LDA run on orthorhombic W2CoAg (#25), under 8 GPa finished: density of states within about 0.2 eV of the Fermi level = 0.804 states/eV per atom, mean Fermi velocity = 3.345 10⁵ m/s
MACE-MPA-0 (machine-learned potential) run on hexagonal BaPdP (#194) (remark: without LO-TO splitting) finished: highest zone-center phonon = 206 cm-1
SCAN0 run on tetragonal RbAgHgSe2 (#119), at the lattice parameters of RbAgHgTe2 finished: theoretical band gap = 1.49 eV
MS0 run on rhombohedral LaYSbP (#160) finished: formation energy = -1.48 eV/atom
PET-OMat-S (machine-learned potential) run on Na3Ag3As2 (R-3m) finished: volume = 23.9 Å³/atom
HISS run on tetragonal Zr4Pd5In (#123) finished: volume = 18.5 Å³/atom
PBEsol run on tetragonal Ba2HfO4 (#139), ε_biax = +1% in the (110) plane, all other strains zero finished: theoretical band gap = 3.38 eV
MS-PBEl run on trigonal Hf2NbTe6 (#163) finished: density of states within about 0.4 eV of the Fermi level = 0.519 states/eV per atom
MACE-MPA-0+D3(BJ) (machine-learned potential) run on tetragonal YHf2NbO8 (#119) (remark: without LO-TO splitting) finished: highest zone-center phonon = 922 cm-1
HSE06 run on tetragonal Zr4PtIn3 (#123) finished: theoretical band gap = 0.00 eV
MS-PBEl run on tetragonal Zr2RuPt3Si4 (#115) finished: theoretical band gap = 0.00 eV
PBEsol run on tetragonal RuPt4Zn (#123) finished: formation energy = -0.20 eV/atom
rVV10 run on monoclinic Mo2Se3Te (#8) finished: volume = 23.5 Å³/atom
r²SCAN run on rhombohedral YNi4SnAl2 (#166) finished: density = 6.618 g/cm³, mean distance to the nearest neighbour = 2.493 Å, lattice constant a = 4.064 Å, lattice constant c = 26.12 Å, mean distance from the Sn site to its 8 nearest neighbours = 2.654 Å
PET-OMat-S (machine-learned potential) run on monoclinic Mg2HgSe2Te (#8) finished: shear modulus (Hill average) = 13.93 GPa, Young's modulus (Hill average) = 37.43 GPa, Poisson's ratio (Hill average) = 0.343, longitudinal speed of sound in a polycrystal = 3.464 km/s, transverse speed of sound in a polycrystal = 1.692 km/s, elastic Debye temperature = 181.3 K
PBEsol run on Ba2GaO3Br (P4/nmm) finished: static dielectric constant = 16.6
LDA run on Xe (Fm-3m) finished: hole mass (harmonic mean over directions) = 1.004 m_e
PET-OMat-S (machine-learned potential) run on cubic Sc6In2N (#225) finished: volume = 20.5 Å³/atom
HSE12s run on tetragonal Si (#139) finished: theoretical band gap = 0.00 eV [experimental value: Si (diamond structure, Fd-3m): band gap = 1.1 eV (0 K)]
BEEF-vdW run on monoclinic B3AsSb2 (#8) (remark: doubtful: it relaxed to a cell whose proportions differ from the given one's by over 8%) finished: formation energy = 0.63 eV/atom
GFN1-xTB (tight binding) run on monoclinic InB3N4 (#8) (remark: doubtful: it relaxed to a cell whose proportions differ from the given one's by over 8%) finished: shear modulus (Hill average) = 41.09 GPa, Young's modulus (Hill average) = 106.3 GPa, Poisson's ratio (Hill average) = 0.293, longitudinal speed of sound in a polycrystal = 6.332 km/s, transverse speed of sound in a polycrystal = 3.425 km/s, elastic Debye temperature = 496.4 K
HSE06 run on monoclinic Ti2InTe4 (#10), at the lattice parameters of Zr2InTe4 finished: bulk modulus = 18 GPa
WC run on tetragonal LiCu8 (#139) finished: density of states within about 0.2 eV of the Fermi level = 0.288 states/eV per atom
SevenNet-0 (machine-learned potential) run on trigonal Ta4Nb5 (#164) finished: volume = 18.3 Å³/atom